the gas-phase reaction Ru(cymene) + Si(OH)(NH2)3 → RuH(OSi(NH2)3)(cymene) (second reactant: a molecular model of a silanol on nitride; surface modeled: silicon nitride; cymene: p-cymene) was studied in ωB97X-D3(BJ) (ωB97X-V for some structures) (remark: the new group bends back onto the metal, which a surface may not allow), where its ΣZPE(products) − ΣZPE(reactants) equals 9.4 kJ/mol.

A Ga atom (bonded to 4 O; 3.18 Å from the defect) at interstitial H (charge +1; as a hydroxyl; nearest metals Ga at 2.4 Å, Zn at 2.6 Å, In at 2.7 Å, Ga at 3.2 Å and Zn at 3.3 Å) in amorphous InGaZnO4 of low density (4.75 g/cm³) was studied in r²SCAN (remark: such values missed their lab check; a learned potential made the glass; includes a lasting rearrangement of the glass; the sign means little, as η is near 1), where its C_Q(⁷¹Ga) equals 16.4 MHz and its η_Q equals 0.92.

Within LAK ΔSCF on r2SCAN geometries, an O atom (neighbours Ga at 1.81 Å (which has 4 O), Ga at 1.83 Å (4 O), Zn at 2.01 Å (4 O)) in a-Ga-Zn-O (cation ratio Ga:Zn = 1:2) (defect-free, quenched sample 3) (remark: not checked against measurements; a learned potential made the glass) is found to have a ΔBE(O 1s) relative to the O mean in the defect-free film of 0.09 eV.

Zr_Ta substitutional defect in amorphous TaC (mean over sites) was studied in RPBE on r2SCAN geometries (remark: not checked against measurements; a learned potential made the glass), where its energy of substitution with Zr and Ta chemical potentials taken from the bulk elements equals -0.61 eV.